DFT results

[SevenNet-l3i5 (machine-learned potential)] ordered In0.625Ga0.375As (Pmm2, #25), Pmm2 ordering, 38% unlike pairs: lowest optical phonon at the zone centre (negative if imaginary) = 44.68 cm⁻¹
[evGW@r2SCAN] CaSrPb2Te4 (P2/m, #10): calculated smallest direct gap = 2.389 eV
[PBEsol] InAuSTe (R3m, #160): density of states within about 0.2 eV of the Fermi level = 0.340 states/eV per atom
[PET-MAD-S 1.6 (machine-learned potential)] CuIrTi2Hf2 (P4/mmm, #123) (remark: without LO-TO splitting): top optical phonon = 278 cm⁻¹
[PET-OMat-S (machine-learned potential)] Cu2V (Immm, #71) (remark: without LO-TO splitting): top optical phonon = 263 cm⁻¹
[r2SCAN] AgNiCu2Co2 (Amm2, #38): density of states within about 0.2 eV of the Fermi level = 0.627 states/eV per atom, spin polarisation near the Fermi level = -57.13 %, largest spin moment on one atom = 1.933 μB
[HISS] ordered LaGe0.25Si0.75 (Pmm2, #25): density of states within about 0.2 eV of the Fermi level = 0.646 states/eV per atom
[PBEsol] Fe2VScC (P4/mmm, #123): elastic constant C44 = 36.78 GPa, Poisson's ratio (Hill average) = 0.349, longitudinal speed of sound in a polycrystal = 7.054 km/s, transverse speed of sound in a polycrystal = 3.401 km/s, elastic Debye temperature = 504.4 K
[HSE06+D3(BJ)] C2H10N2S5 (P2_12_12, #18): calculated band gap = 2.06 eV
[SevenNet-l3i5+D3(BJ) (machine-learned potential)] C4H12Br4FeP (F-43m, #216): volume = 14.5 Å³ per atom
[RPA@r2SCAN] Cu4Pt5Rh (P4/mmm, #123): energy of formation = -0.11 eV per atom
[HSE06] Ga2ZnS2TeSe (P1, #1), +1.6% strain applied along the [001] axis: mean transverse strain = -0.465 %